When the RhF6 + Zn → RhF5 + ZnF reaction with all species adsorbed on Rh(111) is calculated with harmonic transition-state theory on optB88-vdW//rev-vdW-DF2 (remark: the same calculation in rev-vdW-DF2 missed its lab check on barriers; the path may rise further; only an estimate, as no saddle converged), the common logarithm of the rate constant of the back reaction in s⁻¹ per site, at 300 °C and unit coverages is -2.9.
When the reaction P-O + H2O → P-OH + H-O of one molecule with one P-O bond in B/P co-doped amorphous silica (3 B and 2 P per 14 Si, Si28B6P4O75 supercell) (at one 1.57 Å bond picked as typical, with the attacked P bonded to 4 O, and the leaving O to 1 P and 1 Si at an angle of 127° to the bond) is calculated with PBE0-D3(BJ) on r2SCAN+rVV10 geometries (remark: the glass is a bond-switching model; the highest of 3 saddles; the H passes by way of another atom; a higher saddle may lie on the way), the calculated HOMO–LUMO gap of the transition-state cell at Γ is 7.20 eV.
When H2SO4-assisted hydrolysis of the Si–N bond in the silicon nitride cluster model SiF3-N(SiH3)2 in aqueous solution (3 further explicit waters, etchant at 1 mol/L, its parts already together, associative path) is calculated with LC-ωPBE-D3(BJ)/SMD//B3LYP-D4 (remark: this method missed its lab check), the Gibbs free energy of association of the separated reactants into the reactant complex at 25 °C is 25.5 kJ mol⁻¹, the first transition-state free energy with respect to infinitely separated reactants (silicon–oxygen bond formation and hydrogen transfer, 25 °C) is 43.5 kJ mol⁻¹, the Gibbs energy change from the separated reactants to the first intermediate (adduct) at 25 °C is 32.1 kJ mol⁻¹, the Gibbs energy ΔG of transition state 2 (transfer of hydrogen) relative to the infinitely separated reactants at 25 °C is 41.6 kJ mol⁻¹, the Gibbs free energy of the second intermediate (adduct) relative to the separated reactants at 25 °C is 16.5 kJ mol⁻¹ and the Gibbs energy ΔG of transition state 3 (silicon–oxygen bond formation) at 25 °C with respect to the reactants at infinite separation is 45.1 kJ mol⁻¹.
When one HF molecule in amorphous SiOCN with 11% H (modelled as Si40O40N18C10H14) (at one cell's lowest site, centred 1.83 Å from the nearest atom of the undisturbed glass, closest contact H to N 1.45 Å, at rest) is calculated with r2SCAN+rVV10 (remark: the glass is a bond-switching model; for the intact gas, which may also react with the glass), the net Bader charge on the molecule is -0.10 e, the molecular bond length is 1.034 Å, the maximum displacement d_max of any glass atom is 0.46 Å and the strain energy of the glass network is 0.16 eV.
When the reaction Ru(dmpd)2(g) + 3 CH3CH2OH(g) → Ru(s) + 3 CH3CHO(g) + 7 C2H4(g) (dmpd: 2,4-dimethylpentadienyl) is calculated with rev-vdW-DF2 (remark: this method missed its lab check, putting depositions too far uphill), the reaction energy from total electronic energies is 5.09 eV, the ΔG at 200 °C with each gas at 1 bar is -0.54 eV, the ΔG at 300 °C with each gas at 1 bar is -1.57 eV and the ΔG at 400 °C with each gas at 1 bar is -2.59 eV.
We ran LAK on r2SCAN geometries on an O atom (bonded to 2 In and 1 Ga; to 2 In and 2 Ga without the defect; 3.13 Å from the defect) at interstitial H (charge -1; as H on metal; nearest metals Ga at 1.7 Å, Ga at 1.8 Å, Ga at 2.3 Å, Ga at 2.8 Å and In at 3.3 Å) in amorphous In-Ga-O with In:Ga = 1:5 (remark: such values missed their lab check; a learned potential made the glass; usually not the lowest form at this charge) and found that its C_Q(¹⁷O) is 4.04 MHz.
We ran HISS on a single F-for-O substitution in an amorphous oxide with cation composition In:Ga:Zn = 2:1:1 (mean over sites) (remark: a learned potential made the glass; not checked against measurements; some sites trap no further electrons; some of its traps are shallow in r2SCAN, and may ionise in a larger cell) and found that its (+1/−1) thermodynamic transition level below the conduction band edge is -0.59 eV.
We ran r2SCAN-D4//ωB97X-D3(BJ) on the gas-phase dissociative electron attachment e⁻ + InMe(vinyl) → In(vinyl)⁻ + CH3 (remark: not checked against measurements) and found that its thermodynamic threshold energy at 0 K is 0.64 eV.
We ran binary-encounter-Bethe (BEB) theory on Hartree-Fock orbitals with an ωB97M-V threshold on gaseous PO2Br (name: bromodioxophosphorus) (remark: not checked against measurements) and found that its k_ion (Maxwellian electrons, k_BT = 2 eV) is 6.8e-17 m³/s, its k_ion (Maxwellian electrons, k_BT = 3 eV) is 8.2e-16 m³/s, its k_ion (Maxwellian electrons, k_BT = 5 eV) is 7.1e-15 m³/s and its k_ion (Maxwellian electrons, k_BT = 10 eV) is 4.6e-14 m³/s.
When dihafnium silicide (I4/mcm, #140) ((100) top surface, current along [001], single crystal with fully diffuse surfaces) is calculated with r2SCAN + a Boltzmann size-effect model (remark: not checked against measurements; its bulk resistivity comes from a calculation that missed its lab check), the square-wire resistivity at 295 K and 5 nm linewidth is 27.1 uOhm cm, the square-wire resistivity at 295 K and 10 nm linewidth is 20.2 uOhm cm and the square-wire resistivity at 295 K and 20 nm linewidth is 16.7 uOhm cm.
We ran BEEF-vdW on rev-vdW-DF2 geometries on an ordered monolayer of the carboxylic acid C19H38O2 (R-COOH → RCOO* + ½ H2, R = octadecyl) on clean Au(111) (3.92 molecules per nm², 2 per cell) (remark: this kind of calculation missed its lab check; such changes were mostly too negative; without the herringbone reconstruction) and found that its work function shift ΔΦ on coating is -0.52 eV.
We ran RPBE//r2SCAN+rVV10 on the etch step (*O)3Si(CH3) + HF(g) + NH3(g) → (*O)2SiF(CH3) + *OH + NH3(g) (HF breaking the Si-O back bond, with NH3 as the proton's relay) on amorphous SiO2 functionalized with Si-CH3 at 4.1 groups per nm² (at the Si that starts bonded to O at 1.62, O at 1.64, O at 1.67 and C at 1.85 Å, whose 1.62 Å bond breaks, 1.45 nm² cell) (remark: r2SCAN+rVV10 missed its lab check on barriers; may include the release of crowding strain; one patch of a glass that a learned potential made; one site of one small amorphous model) and found that its E(TS) − E(adsorbed reactants) is 0.91 eV, its TS energy relative to isolated reactants is 0.35 eV and its backward activation energy E_a,b (adsorbed products as reference) is 0.47 eV.
We ran HSE06-D3(BJ)//r2SCAN+rVV10 on the etch step (*Si)2(*SiH)Si(CH3) + HCl(g) → (*Si)2SiCl(CH3) + *SiH2 (HCl breaking the Si-Si dimer bond) on H-terminated Si(100)-(2×1) (one H per dimer atom) (1.18 nm² cell) (remark: its k-points omit Γ, so the gap may be too wide) and found that its calculated pre-reaction bandgap of the thin slab with surface states is 2.11 eV, its slab valence band maximum (VBM) including surface states, relative to vacuum, before reaction is -5.35 eV, its lowest unoccupied level of the slab relative to the vacuum level before reaction is -3.24 eV, its calculated thin-slab band gap including surface states at the transition state is 2.16 eV and its calculated bandgap of the thin slab with surface states in the adsorbed-product configuration is 2.16 eV.
When an O atom (bonded to 3 In and 1 Zn at 1.94 to 2.31 Å) in amorphous In-Ga-Zn-O (In:Ga:Zn = 5:1:3) (defect-free, quenched sample 4) is calculated with r2SCAN meta-GGA (remark: such values missed their lab check; a learned potential made the glass), the C_Q(¹⁷O) is 2.73 MHz and the EFG asymmetry parameter η is 0.71.
When an O atom (bonded to 3 Ga; 3.32 Å from the defect) at an O vacancy (charge 0; the missing O was bonded to 3 Ga; nearest metals Ga at 1.4 Å, Ga at 1.5 Å, Ga at 2.3 Å, Ga at 3.2 Å and Ga at 3.6 Å) in amorphous Ga2O3 is calculated with HSE06 on r2SCAN geometries (remark: such values missed their lab check; a learned potential made the glass), the C_Q(¹⁷O) is 4.13 MHz.
We ran r2SCAN-D4//ωB97X-D3(BJ) on the gas-phase ion-pair formation e⁻ + SbH2(NHMe) → SbH2⁻ + NHMe⁺ (rearranged) + e⁻ (remark: not checked against measurements) and found that its thermodynamic threshold energy at 0 K is 7.00 eV.
When TiI4* → TiI3* + I* on Si-terminated TiSi(210) (b < c < a) is calculated with rev-vdW-DF2 (remark: this method puts whole depositions too far uphill), the surface reaction energy ΔE, each adsorbate in its own cell is -0.17 eV.
We ran rev-vdW-DF2 on MoF2 adsorbed on the Si-terminated (112) surface of tetragonal MoSi2 (remark: this method missed its lab check; the surface itself rearranges; some starts fell apart, so it may be short-lived) and found that its formation energy E_f with respect to solid molybdenum and gaseous HF and H2 is -0.66 eV.
When interstitial C (C_{i}) diffusion in tungsten (Im-3m, #229) (at the highest saddle for diffusion in three dimensions, C next to 4 W) is calculated with r2SCAN meta-GGA, the net Bader charge of carbon is -1.45 e and the volume of the C atom's Bader basin is 8.9 Å3.
When the elementary step NH2* → NH* + H* on NH-precovered Mo(110) (12.5 NH/nm²) (1.12 nm² cell) is calculated with harmonic transition-state theory on rev-vdW-DF2 (remark: this method missed its lab check on clean surfaces' barriers; the barrier may be too high, as the path starts above the reactants' lowest state), the log₁₀ of the forward rate constant k_f (s⁻¹) at 200 °C is 3.7, the log₁₀ of the forward rate constant k_f (s⁻¹) at 300 °C is 5.4 and the log₁₀ of the forward rate constant k_f (s⁻¹) at 400 °C is 6.6.
When Te incorporated on the As sublattice in zinc blende gallium arsenide (F-43m, #216) (charge +1) is calculated with DFT (PBEsol), the onsite force constant Φ_ii of the tellurium atom along any direction is 8.1 eV/Å².
When C adatom on free-standing monolayer h-BN is calculated with r2SCAN+rVV10 (remark: the conduction band edge is a weakly bound state; such values missed their lab check), the (+1/0) thermodynamic transition level below the conduction band edge is 4.98 eV, the (0/−1) thermodynamic transition level below the conduction band edge is 2.31 eV and the (−1/−2) thermodynamic transition level below the conduction band edge is 0.06 eV.
We ran B2GP-PLYP-D3(BJ)//ωB97X-D3(BJ) on the gas-phase dissociative ionization e⁻ + HfF4(NCMe) → HfF4 + MeCN⁺ + 2 e⁻ (NCMe: acetonitrile) (remark: not checked against measurements) and found that its thermodynamic threshold energy at 0 K is 12.93 eV.
When P-doped SnO2 (P42/mnm, 4.17% of Sn sites substituted, 1.1×10²¹ cm⁻³) (periodic array of neutral dopants, at the undoped r2SCAN lattice, no spin-orbit coupling) is calculated with LAK on r2SCAN geometries (remark: not checked against measurements), the band velocity at E_F normalised to the undoped value after correction for band folding by the dopant array is 1.01, the fraction of spectral weight remaining in the unfolded band at the Fermi surface (FS) is 95 %, the fraction of the band's weight on phosphorus at the Fermi surface is 2.8 % and the fraction of the band on the replaced host atom prior to doping, at the Fermi surface is 2.3 %.
When monoclinic (P21/c) HfO2 with Ba on 3.12% of the cation sites and compensating vacancies on 1.56% of the O sites (clamped to the polar phase's (111) plane at 0% biaxial strain, in its own lowest orientation, one quasi-random Hf31BaO63 cell) is calculated with r2SCAN+rVV10 (remark: the monoclinic phase is strongly distorted), the volumetric mass density is 9.834 g/cm³ and the effective polar phonon wavenumber is 275 1/cm.
When an O atom (neighbours Ga at 1.81 Å (which has 5 O), In at 2.06 Å (5 O), In at 2.10 Å (5 O); 2.47 Å from the defect) at interstitial H (charge -1; as H on metal; nearest metals Ga at 1.7 Å, In at 2.0 Å, Ga at 3.3 Å, In at 3.3 Å and In at 3.4 Å) in amorphous In-Ga-O with In:Ga = 1:1 is calculated with HSE06 ΔSCF on r2SCAN geometries (remark: not checked against measurements; a learned potential made the glass; usually not the lowest form at this charge; without the cell's charged background, about 0.2 eV higher per unit of positive charge), the ΔBE(O 1s) relative to the O mean in the defect-free film is -0.71 eV.
We ran rev-vdW-DF2 on gaseous Zr2Cl8 in the saturated vapor over solid ZrCl4 (chain structure, space group P2/c, 2 formula units per primitive cell) (remark: this method missed its lab check on differences between like compounds; melting and decomposition are ignored; this functional's sublimation energies depend on the pseudopotentials) and found that its mole fraction at the temperature giving a vapor pressure of 1 Torr is 1.1e-05.
When the dissociative attachment process e + ZnH(NiPr2) → H⁻ + Zn(NiPr2) in the gas phase is calculated with ωB97M-V//ωB97X-D3(BJ) (remark: not checked against measurements), the thermodynamic threshold energy at 0 K is 2.78 eV.
When the gas-phase ion-pair formation e⁻ + SnMe3(vinyl) → SnMe2(vinyl)⁺ + CH3⁻ + e⁻ is calculated with r2SCAN-D4//ωB97X-D3(BJ) (remark: not checked against measurements), the thermodynamic threshold energy at 0 K is 9.14 eV.
When layered hexagonal (held flat) GaN with Ca on 25% of the cation sites and Ti on 25% of the cation sites (stress-free, one quasi-random Ga24Ca12Ti12N48 cell) is calculated with r2SCAN+rVV10, the effective coordination of N atoms is 3.6 and the average bond length of N is 2.019 Å.
When an intermediate of the gas-phase oxidative addition Ru(CH2CHCHCH2)(CO)2 + SiH2Cl2 → RuH(CH2CHCHCH2)(SiHCl2)(CO)2 (singlet, with both the old and the new bonds) is calculated with PW6B95-D3(BJ)//ωB97X-D3(BJ) (remark: not checked against measurements), the enthalpy relative to the separated reactants at 298 K is -126.0 kJ mol⁻¹.
We ran PBE0-D3(BJ)//ωB97X-D3(BJ) on gaseous YMe2⁻ (singlet, anion of: dimethylyttrium) and found that its S–T gap E_triplet − E_singlet (without ZPVE) is 0.42 eV.